Simulation summary

Task: estimate the DFT (PBEsol) result for the HfPdZn4 (110) surface in P4/mmm, #123 (10.6 Å film).
Answer: surface formation energy 1.4 J/m2

Q: What does hybrid DFT (HSE06) give for a neutral Ir-on-Sc antisite defect in Y3ScIr4 in P4/mmm, #123 (32-atom cell, from the pure elements) (remark: doubtful: it includes the strain energy of another functional's geometry)?
A: The defect formation energy is 4.2 eV.

Q: What does r2SCAN+SOC give for a Zn-on-Au substitution (14-fold site) in Ca3ScAu4 in P4/mmm, #123 (1 in 16) (remark: doubtful: it includes the strain energy of another functional's geometry)?
A: The ΔE_sub is 1.2 eV.

Task: estimate the PET-OMat-S (machine-learned potential) result for HfTiN2Se in C2/m.
Answer: Hill shear modulus 69.93 GPa, Young's modulus (Voigt–Reuss–Hill average) 179.5 GPa, max. Γ phonon freq. (computed cell) 654.2 cm-1, Ti2N2Se–Hf2N2Se mixing energy (P-3m1 endmembers as reference) 14.41 meV/atom, VRH Poisson's ratio 0.284 and aggregate compressional wave velocity VP 5.444 km/s

Q: What does DFT (r2SCAN) give for the Cr4Ga (100) surface in I4/m, #87 (9.5 Å film) (remark: doubtful: the cells may be in different spin or electronic states, so their differences needn't come from the stated change)?
A: The surface formation energy is 0.9 J/m2.

Q: What does r2SCAN+D4 give for a neutral vacancy on the Bi sublattice in Ga2BiSbO8 in Cmmm, #65 (48-atom cell)?
A: The total spin moment per cell is 5 μ_B and the maximum spin magnetic moment on a single atom is 0.847 μ_B.

Task: estimate the DFT (LDA) result for Sc2Cu5NiGe in Cm, #8.
Answer: electronic DOS in a window of about ±0.4 eV centered on the Fermi energy 0.491 states/eV per atom

Q: What does rev-vdW-DF2 give for La8P4S3 in C2/m, #12 (remark: doubtful: it includes the strain energy of another functional's geometry)?
A: The E_f is -1.8 eV/atom.

Task: estimate the mBEEF result for a Cd-on-Si substitution in A15 Nb3Si in Pm-3n, #223 (1 in 8) (remark: doubtful: it includes the strain energy of another functional's geometry).
Answer: ΔE_sub 2.1 eV

Q: What does hybrid DFT (HSE06) give for the ZrPd2Ag (110) surface in P4/mmm, #123 (9.7 Å film)?
A: The electronic DOS in a window of about ±0.2 eV centered on the Fermi energy is 0.318 states/eV per atom.

Task: estimate the PBE0 result for a Cd-on-Ni substitution in O1-nickel(IV) oxide in P-3m1, #164 (16.7% Cd).
Answer: calculated widest DOS gap near the Fermi level EF 1.795 eV, calculated gap between the highest occupied and lowest unoccupied levels 1.795 eV, total spin moment per cell 2 μ_B and maximum spin magnetic moment on a single atom 0.335 μ_B

Task: estimate the r2SCAN+rVV10 result for a Bi-on-Ca substitution in CsCaHF2 in P4/mmm, #123 (1 in 6).
Answer: total spin moment per cell 1 μ_B and maximum spin magnetic moment on a single atom 0.178 μ_B